{"compound": "YOF", "space_group": "Pnma", "system": "N substitutional on O (NO), growth conditions giving the lowest defect formation energy", "method": "r2SCAN with HSE06 band edges", "charge-state +3 formation energy (EF at the VB maximum) [eV]": -2.91, "charge-state +2 formation energy (EF at the VB maximum) [eV]": -1.52, "charge-state 0 formation energy (EF at the VB maximum) [eV]": 2.42, "charge-state -1 formation energy (EF at the VB maximum) [eV]": 4.80}
{"compound": "PdNi₇Si₈(1̄11) surface", "space_group": "P1̄", "system": "top layer Ni₂Si₂, then Ni₂Si₂ and 2 Si", "method": "DFT-r2SCAN", "work function [eV]": 4.69}
{"compound": "Al2O3", "system": "Mn migration by the interstitial mechanism, corundum, charge +3, unpaired electrons: 2", "method": "RPA+ on HSE06's orbitals", "remark": "If the spin changes on the way, to 4 unpaired electrons, the barrier in r2SCAN could be as low as 2.45 eV; In HSE06 the form with 4 unpaired electrons is 0.11 eV lower, and its own barrier is 2.27 eV; this method missed its lab check", "3D migration barrier [eV]": 4.15}
{"compound": "Cu₃YBa₂O₇", "space_group": "Pmmm", "method": "DFT-r2SCAN", "calculated band gap [eV]": 0.00}